| Formula | Symmetry | System | Method | Remark | Result |
|---|---|---|---|---|---|
| Ga5N4Sb | R3m | +1% biaxial strain in the (0001) plane, other dimensions held | r2SCAN+rVV10 | - | mean distance to the nearest neighbour 2.030 Å; shortest distance from Sb to its first shell of neighbours 2.701 Å; longest distance from Sb to its first shell of neighbours 2.701 Å |
| PSeU | P4/nmm | +2.4% [001] uniaxial strain, lateral dimensions fixed | PBEsol | - | mean distance to the nearest neighbour 2.803 Å; shortest distance from U to its first shell of neighbours 2.852 Å; longest distance from U to its first shell of neighbours 3.130 Å |
| AlIn4Mg2Sn4Zn | I222 | (010) plane strained biaxially by -1.5%, remaining dimensions unchanged | r2SCAN | - | mean distance to the nearest neighbour 2.897 Å; shortest distance from In to its first shell of neighbours 2.942 Å; longest distance from In to its first shell of neighbours 3.291 Å |
| RbCdCO3F | P-6m2 | on the lattice of KCdCO3F | r2SCAN | - | mean distance to the nearest neighbour 1.761 Å; mean distance from the Rb site to its 9 nearest neighbours 2.808 Å |
| Ba2Ag2TiSe4S | Cm | on the lattice of Ba2Ag2ZrSe4S | PBEsol | - | mean distance to the nearest neighbour 2.715 Å; mean distance from the Ti site to its 6 nearest neighbours 2.599 Å |
| CuGeMn2 | P4/mmm | uudd state | PBEsol | - | mean distance to the nearest neighbour 2.571 Å |
| CdCs2HSb | P2_1/m | fixed Cs2CdAsH cell | r2SCAN | - | mean distance to the nearest neighbour 2.537 Å; mean distance from the Sb site to its 2 nearest neighbours 2.720 Å |
| Cl4Cs2O2U | C2/m | (001) plane strained biaxially by +2.25%, remaining dimensions unchanged | r2SCAN | - | mean distance to the nearest neighbour 2.528 Å; shortest distance from U to its first shell of neighbours 1.780 Å; longest distance from U to its first shell of neighbours 1.780 Å |
| BaSr2Mg3O6 | C2 | +4.5% shear strain between [100] and [010] | HSE06 | - | mean distance to the nearest neighbour 2.086 Å; shortest distance from Sr to its first shell of neighbours 2.483 Å; longest distance from Sr to its first shell of neighbours 2.542 Å |
| bromellite (BeO) | - | -3.6% [1-100] uniaxial strain, lateral dimensions fixed | HSE06 | - | mean distance to the nearest neighbour 1.608 Å; shortest distance from Be to its first shell of neighbours 1.608 Å; longest distance from Be to its first shell of neighbours 1.639 Å |
| C4H10Se | P1 | (010) plane strained biaxially by +1.5%, remaining dimensions unchanged | r2SCAN+D3(BJ) | - | mean distance to the nearest neighbour 1.143 Å; shortest distance from C to its first shell of neighbours 1.090 Å; longest distance from C to its first shell of neighbours 1.095 Å |
| MoReSe8W2 | Imm2 | (010) plane strained biaxially by +3%, remaining dimensions unchanged | r2SCAN+D3(BJ) | - | mean distance to the nearest neighbour 2.530 Å; shortest distance from Se to its first shell of neighbours 2.493 Å; longest distance from Se to its first shell of neighbours 2.588 Å |
| BaBrO6Rh | P312 | - | r2SCAN | doubtful: two programs disagree under PBEsol | mean distance to the nearest neighbour 1.974 Å |
| HfZr2N | Immm | +1.5% biaxial strain in the (001) plane, other dimensions held | r2SCAN | - | mean distance to the nearest neighbour 2.250 Å; shortest distance from Zr to its first shell of neighbours 2.283 Å; longest distance from Zr to its first shell of neighbours 2.283 Å |
| Cs2Hg2Te3 | C2/m | shear strain of +3% between the [100] and [010] directions | HSE06 | - | mean distance to the nearest neighbour 3.083 Å; shortest distance from Te to its first shell of neighbours 2.823 Å; longest distance from Te to its first shell of neighbours 3.044 Å |
| C2HfTa | R-3m | (10-10) plane strained biaxially by -3%, remaining dimensions unchanged | r2SCAN | - | mean distance to the nearest neighbour 2.202 Å; shortest distance from Hf to its first shell of neighbours 2.239 Å; longest distance from Hf to its first shell of neighbours 2.271 Å |
| AgCuNi12Zn2 | Cmmm | (001) plane strained biaxially by -2.25%, remaining dimensions unchanged | PBEsol | - | mean distance to the nearest neighbour 2.399 Å; shortest distance from Ni to its first shell of neighbours 2.370 Å; longest distance from Ni to its first shell of neighbours 2.570 Å |
| Mo5W3 | Imm2 | fixed Nb3Mo5 cell | r2SCAN | - | mean distance to the nearest neighbour 2.771 Å; mean distance from the W site to its 14 nearest neighbours 2.957 Å |
| MgSc2Se2Te2 | C2 | on the lattice of MgAl2Se2Te2 | HSE06 | - | mean distance to the nearest neighbour 2.591 Å; mean distance from the Sc site to its 4 nearest neighbours 2.636 Å |
| O5V2 | Pbam | fixed Ta2O5 cell | r2SCAN | - | mean distance to the nearest neighbour 1.719 Å; mean distance from the V site to its 5 nearest neighbours 1.865 Å |
| Nb2Si2CGe3 | Cmm2 | on the lattice of Pb2Si2CGe3 | r2SCAN | - | mean distance to the nearest neighbour 2.241 Å; mean distance from the Nb site to its 4 nearest neighbours 2.611 Å |
| SbI3 | C2/m | on the lattice of RuI3 | r2SCAN+rVV10 | - | mean distance to the nearest neighbour 2.937 Å; mean distance from the Sb site to its 6 nearest neighbours 2.939 Å |
| Co2Fe5Pt | I-4m2 | - | PBEsol | - | mean distance to the nearest neighbour 2.441 Å; lattice constant a 3.985 Å; lattice constant c 11.74 Å |
| MnHgF2 | C2/m | +3% biaxial strain in the (001) plane, other dimensions held | PBEsol | - | mean distance to the nearest neighbour 2.468 Å; shortest distance from Hg to its first shell of neighbours 3.399 Å; longest distance from Hg to its first shell of neighbours 3.649 Å |